Q: What does WC give for the (001) surface of B1 lead(II) sulfide (11.8-Å-thick slab) (remark: doubtful: it includes the strain energy of another functional's geometry)?
A: The γ_surf is 0.31 J m⁻².

Task: estimate the SevenNet-l3i5 (machine-learned potential) result for the (100) surface of PtPdSi (I-4m2) (10.1 Å film) (remark: doubtful).
Answer: γ_surf 1.20 J m⁻²

Q: What does WC give for the (112̄0) surface of rhombohedral As₂BeGe (R3m, No. 160) (3.8-Å-thick slab) (remark: doubtful: it includes the strain energy of another functional's geometry)?
A: The γ_surf is 0.75 J m⁻².

Q: What does PBE give for the (010) surface of monoclinic O₅TaV (P2₁/m, No. 11) (3.7-Å-thick slab)?
A: The γ_surf is 0.44 J m⁻².

Task: estimate the r²SCAN result for the (0001) surface of corundum-type In2O3 (R-3c) (4.9 Å film).
Answer: γ_surf 1.39 J m⁻²

Q: What does AM05 give for the (111) surface of cubic Cu₃Ni (Pm3̄m, No. 221) (6.1-Å-thick slab)?
A: The γ_surf is 2.18 J m⁻².

Q: What does PET-MAD-S 1.6 (machine-learned potential) give for the (010) surface of monoclinic Ga₆NbTa (C2/m, No. 12) (7.7-Å-thick slab)?
A: The γ_surf is 1.60 J m⁻².

Task: estimate the PBE result for the (0001) surface of hcp technetium (P6₃/mmc, No. 194) (17.6-Å-thick slab).
Answer: γ_surf 2.19 J m⁻²

Task: estimate the optB88-vdW result for the (100) surface of tetragonal N₄NbTi₃ (I4/mmm, No. 139) (4.3-Å-thick slab) (remark: doubtful: it includes the strain energy of another functional's geometry).
Answer: γ_surf 1.61 J m⁻²

Task: estimate the LDA result for the (11-20) surface of CdHgSTe (R3m) (8.7 Å film) (remark: doubtful: it includes the strain energy of another functional's geometry).
Answer: γ_surf 0.32 J m⁻²

Task: estimate the non-SCC DFTB (tight binding) result for the (0001) surface of beta-silicon nitride (7.3-Å-thick slab).
Answer: γ_surf 1.63 J m⁻²
Measurements on Si3N4 (phase not stated) find a mean surface energy of 1.8 J/m² (clean powder).

Task: estimate the SevenNet-0 (machine-learned potential) result for the (112̄0) surface of trigonal AuCuSn₂ (P3̄m1, No. 164) (4.2-Å-thick slab).
Answer: γ_surf 0.51 J m⁻²

Task: estimate the MACE-MPA-0 (machine-learned potential) result for the (010) surface of double perovskite La₂MgO₆Ti (11.1-Å-thick slab).
Answer: γ_surf 1.00 J m⁻²

Q: What does PBEsol give for the (100) surface of monoclinic CoNiSi₄ (C2/m, No. 12) (18.5-Å-thick slab)?
A: The γ_surf is 1.50 J m⁻².

Task: estimate the LDA result for the (10-10) surface of Mo3CrN4 (P-3m1) (12.3 Å film) (remark: doubtful: it includes the strain energy of another functional's geometry).
Answer: γ_surf 2.58 J m⁻²

Q: What does PET-OMat-S (machine-learned potential) give for the (001) surface of orthorhombic CN₂Ti₃ (Immm, No. 71) (18.2-Å-thick slab)?
A: The γ_surf is 2.47 J m⁻².

Task: estimate the PBEsol result for the (001) surface of LuGaO3 (C2/m) (17.9 Å film).
Answer: γ_surf 1.65 J m⁻²

Q: What does PBEsol give for the (010) surface of orthorhombic hafnium titanate (P2₁2₁2, No. 18) (5.1-Å-thick slab)?
A: The γ_surf is 1.20 J m⁻².

Q: What does PET-OMat-S (machine-learned potential) give for the (100) surface of monoclinic Fe₆Mn (C2/m, No. 12) (8.7-Å-thick slab)?
A: The γ_surf is 2.79 J m⁻².

Task: estimate the PET-OMat-S (machine-learned potential) result for the (101̄0) surface of trigonal N₂NbTi (P3̄m1, No. 164) (5.0-Å-thick slab).
Answer: γ_surf 1.47 J m⁻²

Q: What does LDA give for the (010) surface of orthorhombic BrClCu₂ (Pmc2₁, No. 26) (13.2-Å-thick slab) (remark: doubtful: it includes the strain energy of another functional's geometry)?
A: The γ_surf is 0.03 J m⁻².

Q: What does PBEsol give for the (100) surface of tetragonal GeIrPd (P4/nmm, No. 129) (3.9-Å-thick slab) (remark: doubtful: it includes the strain energy of another functional's geometry)?
A: The γ_surf is 1.67 J m⁻².

Q: What does PET-OMAD-S (machine-learned potential) give for the (0001) surface of phenacite-type germanium(IV) nitride (7.8-Å-thick slab)?
A: The γ_surf is 2.10 J m⁻².

Task: estimate the PBEsol result for the (112̄0) surface of rhombohedral BaO₂Sr (R3̄m, No. 166) (9.6-Å-thick slab) (remark: doubtful: it includes the strain energy of another functional's geometry).
Answer: γ_surf 1.02 J m⁻²